MoCr4Mg (F-43m) by DFT-LDA -> cell volume per atom 12.5 Å³/atom
Mg4RuAu3 (P4/mmm) by DFT (PBEsol) -> heat of formation -0.39 eV per atom
CoPd3 (R-3m, No. 166) by DFT (PBEsol) -> lattice parameter a 2.698 Å, lattice parameter c 26.05 Å, D_calc 11.47 g/cm^3, ⟨dNN⟩ 2.600 Å, minimum distance from Co to its nearest neighbors 2.567 Å, longest Co bond length in the first coordination shell 2.698 Å
Ru2Co2Cu2AlGa (P4mm) by DFT (PBEsol) -> cell volume per atom 12.1 Å³/atom